Calculated properties

orthorhombic ZnAuCsSe2 [Cmme] by r2SCAN+D4 -> average ε_∞ 5.322, directionally averaged long-wavelength refractive index 2.307
BaCaLaNbO6 [Cm] by r2SCAN meta-GGA -> average ε_∞ 4.425, directionally averaged long-wavelength refractive index 2.103
InAsO4 [C2221] by r2SCAN meta-GGA -> average ε_∞ 3.153, directionally averaged long-wavelength refractive index 1.776
tetragonal InScYN3 [I4mm] by DFT (PBEsol) (remark: doubtful) -> average ε_∞ 10.70, directionally averaged long-wavelength refractive index 3.271
tetragonal AgNa2LiI4 [I-42m] by r2SCAN meta-GGA -> average ε_∞ 3.035, directionally averaged long-wavelength refractive index 1.742, n_e − n_o -0.029
monoclinic CdZn2MgS2Se2 [Pm] by DFT (PBEsol) -> average ε_∞ 6.159, directionally averaged long-wavelength refractive index 2.482
NaIn2GaI4 [P2/m], -0.75% uniaxial strain along [001] by DFT (PBEsol) (remark: doubtful) -> average ε_∞ 7.272, directionally averaged long-wavelength refractive index 2.697
cubic LaKFr2I6 [Fm-3m] by r2SCAN meta-GGA -> average ε_∞ 3.030, directionally averaged long-wavelength refractive index 1.741, n_e − n_o 0.000
rhombohedral AlInSc5N7 [R3m] by DFT (PBEsol) (remark: doubtful) -> average ε_∞ 9.810, average κ_L at 300 K 11.59 W/(m K), κ_L perpendicular to c at 300 K 13.09 W/(m K), phonon thermal conductivity along the c-axis at 300 K 8.582 W/(m K), lattice thermal conductivity (κ_xx + κ_yy + κ_zz)/3 at 300 K with one isotope per element 11.60 W/(m K), directionally averaged long-wavelength refractive index 3.132
Sn2SSeTe2 [C2] by DFT (PBEsol) (remark: doubtful) -> average ε_∞ 20.78, directionally averaged long-wavelength refractive index 4.559
orthorhombic K3NaBr4 [Cmmm] by r2SCAN meta-GGA -> average ε_∞ 2.509, directionally averaged long-wavelength refractive index 1.584
orthorhombic In2SeBr2Cl2 [Fmmm] by DFT (PBEsol) (remark: doubtful) -> average ε_∞ 5.570, directionally averaged long-wavelength refractive index 2.360